{"formula": "Sr₅Si₂N₆", "sg": "C2/c, #15", "case": "conduction-band electrons", "xc": "HSE06 with spin–orbit coupling", "thermopower at 900 K for a doping level of 1e+18 cm⁻³ [μV/K]": -522, "thermopower at 900 K for a doping level of 1e+19 cm⁻³ [μV/K]": -325, "thermopower at 900 K for a doping level of 1e+20 cm⁻³ [μV/K]": -144}
{"formula": "SrGeMoO₅", "sg": "C2/c, #15", "xc": "r²SCAN+U", "centroid of the Sr-projected phonon DOS [cm^-1]": 133, "centroid of the Ge-projected phonon DOS [cm^-1]": 300, "centroid of the Mo-projected phonon DOS [cm^-1]": 247, "centroid of the O-projected phonon DOS [cm^-1]": 435}